First-principles data

- the gas-phase dissociative ionization e⁻ + Co(acac)3 → Co(acac)2⁺ + acac + 2 e⁻, acac: acetylacetonato: B2GP-PLYP-D3(BJ)//ωB97X-D3(BJ) (remark: not checked against measurements) 0 K thermochemical limit for the reaction 9.46 eV
- zinc-blende InP (F-43m), Re on In's site, neutral: r2SCAN diagonal element of the isotropic on-site force-constant matrix of Re 21.2 eV/Å²
- a-SiO$_2$ (4.1 OH/nm²), bis(ethylcyclopentadienyl)ruthenium adsorbed on a full inhibitor layer of HCOOH (bound by HCOOH + OH* → CHO2* + H2O; 4.1 per nm²), less one molecule per cell,, supercell area of 1.45 nm²: optB88-vdW//r2SCAN+rVV10 (remark: not checked against measurements; one patch of a glass that a learned potential made; the slab has a lower form) E$_{ads}$ of the molecule (negative = bound) -1.03 eV
- Si solute atom at the Σ9 (221) symmetric tilt grain boundary about the [1$\bar{1}$0] axis in body-centred cubic Mo, one Mo atom replaced by solute per 0.89 nm² of GB, 1.8 Å from the boundary plane: r2SCAN (remark: this method missed its lab check) segregation energy from substitutional solution in bulk molybdenum (negative when the solute is bound) -0.61 eV
- Ru at an Nb site in a-Ni$_{60}$Nb$_{40}$, arithmetic mean over sites: r2SCAN (remark: a learned potential made the glass) Bader charge of Ru -0.66 e, volume of the Bader basin of Ru 17.8 Å³, magnetic moment of Ru 0.0 μB, distance between Ru and the closest atom 2.62 angstrom
- Cl⁺ fragment ion production via e⁻ + InCl$_3$(OH$_2$) → InCl$_2$(OH$_2$) + Cl⁺ + 2e⁻ in the gas phase: CCSD(T)//ωB97X-D3(BJ) (remark: not checked against measurements) 0 K thermochemical limit for the reaction 16.77 eV
- amorphous oxide with a metal composition of In:Ga:Zn = 5:1:3, Zn atom (neighbours O at 1.87, 1.94 and 2.02 Å; nearest metal Ga at 2.63 Å; 1.96 Å from the defect) at an O vacancy (charge +1; the missing O was bonded to 2 In, 1 Ga and 1 Zn; nearest metals Ga at 1.8 Å, Zn at 2.0 Å, In at 2.5 Å, In at 3.0 Å and Ga at 3.5 Å): LAK on r2SCAN geometries (remark: a learned potential made the glass; this form is never the stable one in HSE06) s-orbital spin population in the atom's PAW sphere 0.029 electrons, p-electron spin moment of the atom within its PAW sphere 0.056 electrons, d-projected spin population within the atomic PAW sphere 0.021 electrons
- interstitial H near the interface of pseudomorphic Si0.75Ge0.25 on Si(001), 4.1 Å into the Si from interface 1, bonded to 2 Si at charge +1, bonded to 1 Si at charge -1: HISS (remark: one site in one model; a metastable level in HSE06; the same calculation in HSE06 missed its lab check) (0/-1) charge transition level above the VBM of Si$_{0.75}$Ge$_{0.25}$ 0.65 eV
- amorphous In-Zn oxide (In:Zn = 1:1), O atom (bonded to 1 In and 3 Zn; 3.27 Å from the defect) at an O vacancy (charge +2; the missing O was bonded to 2 In and 2 Zn; nearest metals Zn at 2.1 Å, In at 2.3 Å, In at 2.5 Å, Zn at 3.0 Å and Zn at 3.1 Å): HSE06 on r2SCAN geometries (remark: such values missed their lab check; a learned potential made the glass) ¹⁷O quadrupolar coupling constant C_Q 3.19 MHz
- a-Si$_3$N$_4$ with 4.3 NH$_2$/nm² and 4.3 NH/nm², F atom (in C4F5; bonded to C; F-C 1.37 Å; one of 3 alike) of reacted hexafluorobutadiene (split into C4F5 (on N) and F (on Si)), coverage 0.86 × 10¹⁴ cm⁻²: r2SCAN ΔSCF on r2SCAN+rVV10 geometries (remark: not checked against measurements; one small patch, and a learned potential made the glass; the surface is metastable, as it has a lower form; other products may be lower) initial-state part of the F 1s shift (relative to F bonded to C in gaseous C4F6, 1.35 Å from its heavy neighbour) -1.40 eV
- 3C-SiC crystal (F-43m) with 1.8×10²¹ boron atoms per cubic centimeter incorporated on 3.7% of its silicon sites, regularly spaced neutral dopants, constrained to the pristine r2SCAN cell, no SO coupling: TASK on r2SCAN geometries (remark: not checked against measurements) Fermi level position below the valence band maximum of the undoped host at the same hole concentration with a jellium background 0.187 eV
- rough surface formed by placing 0.25 ML of RuAl atoms on randomly chosen lattice sites atop CsCl-structure RuAl(110), 2-sample average, 101 Å² lateral cell: PBEsol + Boltzmann transport (remark: the same calculation in r2SCAN missed its lab check on pure metals) 1 - p (0 for a specular surface) 0.731, ⟨Δρ·d⟩ per surface, average over current directions, thick film 7.94 μΩ cm nm, (ρ − ρ$_{bulk}$)·d per surface of a thick film, current parallel to [001] 4.52 μΩ cm nm, (ρ − ρ$_{bulk}$)·d per surface of a thick film, current parallel to [1$\bar{1}$0] 11.37 μΩ cm nm
- amorphous oxide with a metal composition of In:Ga:Zn = 1:1:4, O vacancy (charge +1; the missing O was bonded to 1 In, 1 Ga and 2 Zn; nearest metals Ga at 1.8 Å, Zn at 2.2 Å, In at 2.5 Å, Zn at 2.6 Å and Zn at 3.2 Å): HSE06 on r2SCAN geometries (remark: not checked against measurements; a learned potential made the glass; this form is never the stable one in HSE06) square root of the second central moment of the full EPR spectrum due to In, Ga and H hyperfine interactions 68.7 mT, root-mean-square width of the entire electron spin resonance spectrum arising from indium, gallium and hydrogen hyperfine interactions (neglecting the nucleus that broadens it most) 7.7 mT, effective fraction of the ~160-atom cell over which the spin is delocalised (participation ratio) 0.045
- gaseous CuCp2, name: bis(cyclopentadienyl)copper: ωB97X-D3(BJ) ZPE correction 4.534 eV
- bond cleavage in CH$_2$CHC* yielding CHCHC* and H* on the Mo/N-terminated (001) facet of β-phase Mo$_2$N: harmonic transition-state theory on rev-vdW-DF2 (remark: this method missed its lab check on barriers) 300 °C reverse rate constant per site at unit coverages, log10(k/s⁻¹) 5.9
- CoSi$_2$ (Fm$\bar{3}$m), fluorite lattice, [100] tensile loading under constant 8 GPa hydrostatic confinement, all other strains free to relax, stress and strain as increments from the hydrostatic preload: r2SCAN (remark: run without spin, though a magnetic state lies lower at the highest stress; past the first instability in r2SCAN) enthalpy per atom at 60% tensile strain relative to zero strain 1191.0 meV/atom, enthalpy per atom at 62.5% tensile strain relative to zero strain 1267.0 meV/atom, enthalpy per atom at 65% tensile strain relative to zero strain 1342.5 meV/atom, enthalpy per atom at 67.5% tensile strain relative to zero strain 1417.4 meV/atom, enthalpy per atom at 70% tensile strain relative to zero strain 1491.3 meV/atom
- β-ZrF$_4$ (100) facet, reaction Zr* + 4 F* + 2 H(Me2amd)(g) → Zr vacancy + ZrF2(Me2amd)2(g) + 2 HF(g) (Me2amd = N,N'-dimethylacetamidinate) at a top Zr atom (originally bonded to 6 F), cell area 1.54 nm²: HSE06-D3(BJ)//r2SCAN+rVV10 (remark: r2SCAN+rVV10 missed its lab check on which materials etch) overall energy of reaction per atom etched 3.80 eV
- elementary step CCN* + * → C2* + N* on Al$_3$Ta(110) with Al termination: rev-vdW-DF2 C-N bond length in the transition state (breaking bond) 1.86 angstrom, abs(ν$_{imag}$) at the TS, rigid slab 404 cm^-1, q$_{ads}$(TS), net Bader charge -3.57 e, ZPE difference between transition state and initial state -0.08 eV
- Ru (P6$_3$/mmc), suspended (0001)-oriented film, 0.64 nm in thickness,, slab of 3 atomic layers, ordered H adlayer (7.9 atoms/nm²) on the top surface, 300 K, transport along [1$\bar{1}$00]: r2SCAN (remark: not checked against measurements) G$_{ball}$/W (ΔE$_F$ = -0.2 eV) 11.6 G₀/nm, G$_{ball}$/W (ΔE$_F$ = -0.1 eV) 12.0 G₀/nm, G$_{ball}$/W (ΔE$_F$ = +0.1 eV) 12.5 G₀/nm, G$_{ball}$/W (ΔE$_F$ = +0.2 eV) 12.6 G₀/nm
- gas-phase WO(NH$_2$)⁺ production via e⁻ + WO(NH$_2$)$_2$ → WO(NH$_2$)⁺ + NH$_2$ + 2e⁻: r2SCAN-D4//ωB97X-D3(BJ) (remark: not checked against measurements; a ground state's spin is unsure) 0 K thermochemical limit for the reaction 12.02 eV
- wurtzite AlN with Ca on 16.7% of the cation sites and V on 8.33% of the cation sites, stress-free, one quasi-random Al36Ca8V4N48 cell: LDA (remark: not checked against measurements) unit-cell parameter a 3.198 angstrom, c-axis length 5.047 angstrom
- gaseous P(vinyl)3, name: trivinylphosphine: CCSD(T)//ωB97X-D3(BJ) (remark: not checked against measurements) IE_v 8.36 eV, adiabatic ionization energy 7.67 eV
- amorphous oxide with a metal composition of In:Ga:Zn = 4:1:1, O atom (bonded to 3 In; 3.07 Å from the defect) at interstitial H (charge +1; as a hydroxyl; nearest metals In at 2.7 Å, In at 2.8 Å, In at 2.9 Å, In at 3.0 Å and In at 3.1 Å): r2SCAN (remark: such values missed their lab check; a learned potential made the glass; includes a lasting rearrangement of the glass) ¹⁷O quadrupolar coupling constant C_Q 5.05 MHz, asymmetry parameter η of the electric field gradient tensor 0.35
- SiCl$_2$* on ScSi(010) (Sc/Si termination, cell with c < a < b): detailed balance with unit sticking on r2SCAN+rVV10//rev-vdW-DF2 (remark: the same calculation in rev-vdW-DF2 missed its lab check on binding energies) common logarithm of the desorption rate coefficient k$_{des}$ in s⁻¹ at 200 °C -19.1, common logarithm of the desorption rate coefficient k$_{des}$ in s⁻¹ at 300 °C -12.9, common logarithm of the desorption rate coefficient k$_{des}$ in s⁻¹ at 400 °C -8.6
- a free-standing (110) film of 4 cation layers cut from tetragonal (P42/nmc) Hf0.5Zr0.5O2, indexed on a 3.6 × 3.6 × 5.2 Å cell, Hf and Zr in alternate planes, bare, held to its symmetry: HSE06 on r2SCAN+rVV10 geometries (remark: not checked against measurements; keeps its phase only while its symmetry is held) specific surface energy (mean of both faces) 2.02 J/m², total energy relative to the bulk m-phase (P21/c) 953.1 meV per cation, absolute electrostatic potential energy difference between the vacuum regions on either side of the slab 0.00 eV
- Cl/Si(100), coverage 13.5 Cl nm⁻², adsorbed on the clean p(2×2) buckled-dimer reconstruction, removal of one surface atom as SiCl4(g), cell area 1.18 nm²: RPBE//r2SCAN+rVV10 (remark: not checked against measurements; a rebuilt layer, which a real surface needn't reach; an upper bound) minimum removal energy over the sites sampled, any ligands coming from the surface 0.39 eV
- RuSi (Pm$\bar{3}$m): PBEsol (remark: not checked against measurements) E$_f$(Schottky) per formula unit, defects at infinite separation 1.68 eV, antisite pair formation energy (non-interacting defects) 7.25 eV, formation energy of an Ru Frenkel pair (isolated vacancy and interstitial) 8.96 eV, formation energy of an Si Frenkel pair (isolated vacancy and interstitial) 7.24 eV
- aqueous reaction of HBr with Ti(OH)$_3$-NHTi(OH)$_3$ (a model cluster for the oxidised surface of titanium nitride) that breaks the Ti–N bond, 3 additional explicit water molecules, 1 M preassociated etchant, incoming ligand binds to the metal first: ωB97M-V/C-PCM//B3LYP-D4 (remark: this method missed its lab check; the vibrations don't confirm a saddle; includes the metal's uptake of water; the metal may hold too few waters; forms with a further bridge, which can be much lower, were left out) first transition-state free energy referenced to the reactants at infinite separation (titanium–bromine bond formation, 25 °C) -51.7 kJ/mol
- (01$\bar{1}$2) facet of InF$_3$, reaction In* + 3 F* + HNMe2(g) → In vacancy + InF2(NMe2)(g) + HF(g) at a top In atom (originally bonded to 6 F), cell area 1.17 nm²: ωB97M-V//r2SCAN+rVV10 (remark: r2SCAN+rVV10 missed its lab check on which materials etch) overall energy of reaction per atom etched 5.26 eV
- W (110), bare, reaction MoOCl4 → MoCl2* + O* + Cl* + Cl* (in which further bonds part too), supercell area of 1.13 nm²: RPBE//r2SCAN+rVV10 (remark: not checked against measurements) ΔE$_{rxn}$ (separated reactants → adsorbed products, surface annealed) -5.63 eV
- amorphous oxide with a metal composition of In:Ga:Zn = 3:1:2, nearest metal to an H on metal at interstitial H (charge -1): r2SCAN (remark: such values missed their lab check; a learned potential made the glass; some sites aren't minima in HSE06; some sites include a lasting rearrangement of the glass; most sites probably have a lower form) average magnitude of C_Q(⁷¹Ga) over 4 such Ga sites 18.9 MHz, ⁷¹Ga nuclear quadrupole coupling constant C_Q (smallest absolute value, 4 sites with Ga in that position) 7.9 MHz, maximum absolute ⁷¹Ga quadrupolar coupling constant C_Q among 4 sites where that atom is Ga 27.7 MHz, 1σ variability of the ⁷¹Ga QCC magnitude (C_Q) among 4 Ga sites 8.3 MHz
- a shorted capacitor of wurtzite Al0.75Sc0.25N (0001) between Zr-ended ZrN(111) electrodes, 8 cation planes thick, ordered alloy with zigzag chains of the rarer cation, rock-salt ZrN strained to fit the film, abrupt single-domain model, planes counted from the interface that the polarization points away from: r2SCAN+rVV10 (remark: not checked against measurements) out-of-plane polar off-centering of cations relative to anions in cation plane 1 0.69 angstrom, out-of-plane polar off-centering of cations relative to anions in cation plane 2 0.58 angstrom, out-of-plane polar off-centering of cations relative to anions in cation plane 3 0.57 angstrom, out-of-plane polar off-centering of cations relative to anions in cation plane 4 0.57 angstrom, out-of-plane polar off-centering of cations relative to anions in cation plane 5 0.58 angstrom, out-of-plane polar off-centering of cations relative to anions in cation plane 6 0.58 angstrom